Calculated properties

formula  space group  system  functional  remark  total magnetization of the cell [μ_B]  maximum atom-resolved spin moment [μ_B]
CuMnSeTe  Cm  neutral Cu-on-Mn antisite, 32-atom cell  HISS  -  2.957  4.428
Nb2Co2GaBi  I-42d  neutral Nb vacancy, 24-atom cell  DFT-r2SCAN  doubtful  0.333  0.926
Mg2C3  Pnnm  Br substituting for Mg, 1 in 16  DFT-r2SCAN  -  1  0.147
InAl$_{5}$Sb$_{6}$  P3m1  indium-site germanium (Ge$_{\mathrm{In}}$), 1 in 4  DFT-r2SCAN  doubtful: the moment doesn't fit the electron count, so bands are partly filled on this k-mesh  0.556  0.070